crystal	space group	case	functional	calculated electronic band gap [eV]
Y6GaSn2	P-62m	(10-10) surface, 7.1 Å film	r²SCAN+SOC	0.0
tetragonal Y₅SiSe₄	I4/m	(100) facet, 9.0 Å thick film	LDA	0.0
In2TeSe	P63mc	sheet, 2 layers	GW (G0W0 from r²SCAN)	1.9
orthorhombic MgCd₂SSe₂	Immm	(001) facet, 11.7 Å thick film	HSEsol	1.0
Zr6Ga2Al	P-62m	(10-10) surface, 19.5 Å film	HSEsol	0.0
tetragonal HfIn₂	I4₁/amd	(001) facet, 13.4 Å thick film	GGA-PBEsol	0.0
tetragonal Cs₂SCl₄Br₂	I4/mmm	(101) facet, 11.9 Å thick film	HSE03	2.7
orthorhombic MgHgZnS₃	Imm2	(010) facet, 8.0 Å thick film	HSE	2.5